DFT results

WC run on CaMgW2O8 (space group I-4) (remark: doubtful: it includes the strain energy of another functional's geometry) finished: alloy formation enthalpy from the I41/a parent compounds CaWO4 and MgWO4 = 15.25 meV atom⁻¹